Crystal  System  Functional  Remark  Result
gaseous NbF2⁺  triplet, cation of: niobium difluoride  ωB97M-V//ωB97X-D3(BJ)  the singlet is spin-contaminated, so the true gap is probably about twice this  electronic energy of the singlet relative to the triplet 0.35 eV
bilayer of a-Hf₀.₅Zr₀.₅O₂ on top of a-SiO₂  Zr atom (bonded to 8 O at 2.05 to 2.48 Å; 2.1 Å into the amorphous Hf0.5Zr0.5O2 from the interface) in a stack  HSE06 hybrid DFT  one small model of the interface  intrinsic-atomic-orbital (IAO) charge of Zr (ground state) 1.62 e
a single Ge adatom on bare Si(100), with buckled dimers (p(2×2))  -  transition-state theory on HSE06//r2SCAN+rVV10 with r2SCAN+rVV10's prefactor  the same calculation in r2SCAN+rVV10 missed its lab check on barriers; probably depends on the cell's size; assumes that the spin changes freely along the path  rate per path of hopping in the second easiest direction (25 °C) 0.00048 s⁻¹; rate per path of hopping in the second easiest direction (100 °C) 0.90 s⁻¹; rate per path of hopping in the second easiest direction (250 °C) 4900 s⁻¹; rate per path of hopping in the second easiest direction (400 °C) 570000 s⁻¹
adsorbed N(CH₃)₂ layer on Sc/Si-terminated ScSi(010) (lattice constants c < a < b)  supercell area of 1.16 nm²  rev-vdW-DF2  -  work function (0.9 per nm²) 3.01 eV; mean Bader charge per adsorbate (0.9 per nm²) -0.77 e; work function (1.7 per nm²) 3.07 eV; mean Bader charge per adsorbate (1.7 per nm²) -0.76 e; work function (2.6 per nm²) 3.11 eV; mean Bader charge per adsorbate (2.6 per nm²) -0.75 e